Within r2SCAN+rVV10, CdBi2S4 (C2/m, no. 12) is found to have a G of 18.0 GPa, an E-modulus of 47.1 GPa, a Poisson ratio (ν) of 0.31, a mass per unit volume of 6.41 g cm⁻³, a bulk modulus under hydrostatic loading of 40.2 GPa and an A^U of 2.3.